According to r²SCAN with HSE06 band edges, Ag_i in rhombohedral AgTaO3 in R-3c (remark: further charges may be stable) has a transition level above valence band (+2/+1) of 1.58 eV and a transition level below conduction band (+2/+1) of 1.79 eV.

At the DD-RSH-CAM level, Sn_Ga in LiGaSi2O6 clinopyroxene in C2/c (remark: The perfect crystal gains by a distortion that a defect or a carrier set off in another calculation, so it is probably unstable at 0 K, and these numbers are for the undistorted form) shows a transition level above valence band (+1/-1) of 6.70 eV and a transition level below conduction band (+1/-1) of 2.12 eV.

At the HSE06 level, Ti_Al in alpha-LiAlSi2O6 shows a transition level above valence band (+1/0) of 3.70 eV, a transition level below conduction band (+1/0) of 3.84 eV, a transition level above valence band (0/-1) of 6.08 eV, a transition level below conduction band (0/-1) of 1.46 eV, a transition level above valence band (-1/-3) of 7.12 eV and a transition level below conduction band (-1/-3) of 0.42 eV.

According to HSE06, V_N in rhombohedral MgTiN2 in R-3m (remark: By its imaginary polar vibration the perfect crystal would distort at 0 K, and these numbers are for the undistorted form) has a transition level above valence band (+3/+2) of 0.89 eV and a transition level below conduction band (+3/+2) of 0.40 eV.

According to HSE06, V_Cd in tetragonal ordered CdTe0.5Se0.5 in I-42d has a transition level above valence band (+2/0) of 0.36 eV, a transition level below conduction band (+2/0) of 1.11 eV, a transition level above valence band (0/-2) of 0.79 eV and a transition level below conduction band (0/-2) of 0.68 eV.

At the r²SCAN with HSE06 band edges level, Co on Hf's site in Er2HfS5 in Pnma (remark: 4f levels left out) shows a transition level above valence band (0/-1) of 0.83 eV, a transition level below conduction band (0/-1) of 1.25 eV, a transition level above valence band (-1/-2) of 1.52 eV and a transition level below conduction band (-1/-2) of 0.55 eV.

At the DD-RSH-CAM level, C on N's site in NaLiB2N2H10 in P-1 (site 2i at 0.49 0.22 0.12) shows a transition level above valence band (+1/0) of 5.15 eV, a transition level below conduction band (+1/0) of 3.03 eV, a transition level above valence band (0/-1) of 5.52 eV and a transition level below conduction band (0/-1) of 2.66 eV.

At the r²SCAN with HSE06 band edges level, F_O in cubic Ba2ZnMoO6 in Fm-3m (remark: further charges may be stable) shows a transition level above valence band (+1/0) of 2.91 eV and a transition level below conduction band (+1/0) of 0.71 eV.

According to HSE06, V_Sb in rhombohedral CdGaSbSe in R3m (remark: further charges may be stable) has a transition level above valence band (+3/+1) of 0.22 eV, a transition level below conduction band (+3/+1) of 0.74 eV, a transition level above valence band (+1/-1) of 0.51 eV, a transition level below conduction band (+1/-1) of 0.46 eV, a transition level above valence band (-1/-3) of 0.93 eV and a transition level below conduction band (-1/-3) of 0.04 eV.

At the HSE06 level, an In_Sn-In_Sn pair in tetragonal SnO shows a transition level above valence band (0/-1) of 0.33 eV, a transition level below conduction band (0/-1) of 0.28 eV, a transition level above valence band (-1/-2) of 0.47 eV and a transition level below conduction band (-1/-2) of 0.15 eV.

At the r2SCAN level, a Zn_Ga-Mg_Zn pair in monoclinic InGaZnO4 in P2/m (atomically ordered alloy) shows a transition level above valence band (0/-1) of 0.19 eV.

According to HSE06, Al_Zn in monoclinic Mg2ZnS3 in Cc (remark: further charges may be stable) has a transition level above valence band (+1/-1) of 3.97 eV and a transition level below conduction band (+1/-1) of 0.13 eV.